Formula; Case; Theory; Remark; Result
Al(C2H5)(acac)* decomposition to Al(C2H5)* and acac* over Al/Ni-terminated NiAl(110); acac: acetylacetonate; rev-vdW-DF2; this method missed its lab check; transition-state energy relative to the adsorbed reactant 1.11 eV
the reaction CHCH2CH2C* → CCH2CH2C* + H* on Ru(0001); -; optB88-vdW//rev-vdW-DF2; the same calculation in rev-vdW-DF2 missed its lab check; transition-state energy relative to the adsorbed reactant 0.13 eV
SiCl2F* dissociation to SiClF* and Cl* on NiSi(010) with mixed Ni/Si termination (indexed with b < a < c); -; r2SCAN+rVV10//rev-vdW-DF2; the same calculation in rev-vdW-DF2 missed its lab check; transition-state energy relative to the adsorbed reactant 0.06 eV
reaction Al(iPr-amd)Cl2* → AlCl2* + iPr-amd* on Al-terminated θ-CuAl2(001); iPr-amd: N,N'-diisopropylacetamidinate; r2SCAN+rVV10//rev-vdW-DF2; the same calculation in rev-vdW-DF2 missed its lab check; "transition-state energy relative to the adsorbed reactant 1.27 eV; apparent activation barrier, referenced to the gas-phase reactant -0.21 eV"
the reaction SiHF3* → SiHF2* + F* on Si-terminated CoSi2(111); -; optB88-vdW//rev-vdW-DF2; the same calculation in rev-vdW-DF2 missed its lab check; "transition-state energy relative to the adsorbed reactant 0.99 eV; apparent activation barrier, referenced to the gas-phase reactant 0.72 eV"
surface reaction Mo(CH3)Cl3_ads → MoCl3_ads + CH3_ads over Mo(110); -; rev-vdW-DF2; "this method missed its lab check; a bond is so stretched that an adsorbate may be little more than its pieces; further bonds break past the saddle; the top lies below the separated reactants or products"; transition-state energy relative to the adsorbed reactant 0.15 eV
reaction Rh(acac)(cod)* → Rh(CH3C(O)CHC(CH2)O)(cod)* + H* on Rh(211); acac: acetylacetonate, cod: 1,5-cyclooctadiene; rev-vdW-DF2; this method missed its lab check; "transition-state energy relative to the adsorbed reactant 0.46 eV; apparent activation barrier, referenced to the gas-phase reactant -2.48 eV"
the reaction IrCl(CO)* → IrCl* + CO* on Si-terminated IrSi(011) (axes b < a < c); -; r2SCAN+rVV10//rev-vdW-DF2; the same calculation in rev-vdW-DF2 missed its lab check; transition-state energy relative to the adsorbed reactant 1.13 eV
scission of PtI2* into PtI* and I* on the (011) face of PtSi terminated by Si (axes b < a < c); -; r2SCAN+rVV10//rev-vdW-DF2; the same calculation in rev-vdW-DF2 missed its lab check; transition-state energy relative to the adsorbed reactant 0.23 eV
dissociation of SiH2OC(CF3)(CHC(CF3)(O))* into hfac* and SiH2* on the Ir(211) surface; hfac: hexafluoroacetylacetonate; rev-vdW-DF2; "this method missed its lab check; a pose with a barely broken bond is lower"; transition-state energy relative to the adsorbed reactant 1.13 eV
CH3C(C)O* -> CH3CC* + O* on RhSi(011) with the MnP structure, Si-terminated, in the b < a < c setting; -; r2SCAN+rVV10//rev-vdW-DF2; the same calculation in rev-vdW-DF2 missed its lab check; transition-state energy relative to the adsorbed reactant 1.67 eV
elementary step CH2CO* + * → CH2C* + O* on Co(0001); -; rev-vdW-DF2; this method missed its lab check; "transition-state energy relative to the adsorbed reactant 0.83 eV; apparent activation barrier, referenced to the gas-phase reactant -0.61 eV"
reaction CH3C* → CH3* + C* on Si-terminated hexagonal MoSi2(10-11); -; RPBE//rev-vdW-DF2; -; transition-state energy relative to the adsorbed reactant 1.99 eV
the reaction AlFI* → AlI* + F* on Al/Rh-terminated RhAl(110); -; r2SCAN+rVV10//rev-vdW-DF2; "the same calculation in rev-vdW-DF2 missed its lab check; a pose with a barely broken bond is lower"; transition-state energy relative to the adsorbed reactant 1.10 eV
elementary step CH3CH(CH3)N* + * → CH3C(CH3)N* + H* on Cu(111); -; RPBE//rev-vdW-DF2; -; transition-state energy relative to the adsorbed reactant 1.14 eV
the reaction SiHN(CH3)2* → N(CH3)2* + SiH* on Si-terminated C49-TiSi2(021) (axes a < c < b); -; r2SCAN+rVV10//rev-vdW-DF2; the same calculation in rev-vdW-DF2 missed its lab check; transition-state energy relative to the adsorbed reactant 0.25 eV